Computed values

Crystal, Symmetry, Theory, Centre of the filled Cs p states [eV], Height of the Cl p band's lower edge above the Cs p band's upper edge [eV]
SrCsCl3, R-3, r²SCAN+rVV10, -5.65, 4.33